r2SCAN+rVV10 predicts that a film of Be(10-11) (P6_3/mmc) on Ca4As2O(101) (I4/mmm), lattice match 3 has a d_min (film–substrate) of 2.38 Å and a dipole-induced potential shift at the interface of 3.14 eV. r2SCAN+rVV10 gives a film of ZnTe(110) (F-43m) on GeSe(001) (Pnma) a work of separation per unit area of 0.273 J/m², a d_min (film–substrate) of 2.48 Å and a dipole-induced potential shift at the interface of 0.0764 eV. r2SCAN+rVV10 with HSE06 band edges gives YB2(10-10) (P6/mmm) deposited on RbTbSe2(10-14) (R-3m) (remark: this method failed a lab check: a barrier's change between two metals on one substrate; 4f levels left out) an n-type SBH of 1.06 eV and a p-type SBH of 1.48 eV. r2SCAN+rVV10 gives Fm-3m LuS(100) on R-3m YOF(0001) (remark: this method failed a lab check: work of separation) a work of separation per unit area of 0.542 J/m². r2SCAN+rVV10 gives Fm-3m Al(111) on R-3c NdAlO3(10-11) a d_min (film–substrate) of 1.80 Å and a dipole-induced potential shift at the interface of 1.21 eV. r2SCAN+rVV10 gives a film of C(110) (Fd-3m) on InSe(0001) (R3m) a d_min (film–substrate) of 3.11 Å. r2SCAN+rVV10 predicts that Cmcm HfSi2(010) on Cmcm ZrSi2(010), fit 2 has a work of separation per unit area of 4.88 J/m², a d_min (film–substrate) of 2.72 Å and a work function of HfSi2 minus that of ZrSi2 of 0.415 eV. r2SCAN+rVV10 predicts that a film of TiAl3(001) (I4/mmm) on NbFeSb(100) (F-43m) (remark: this method failed a lab check: work of separation) has a work of separation per unit area of 3.48 J/m².